excess fluorine atom in a-Ir45Ta55, averaged over amorphous models, bottleneck saddle of the minimum-barrier percolation path
functional: r2SCAN meta-GGA
remark: a learned potential made the glass
r_min from F to the host: 2.04 angstrom
fluorine coordination number: 3.7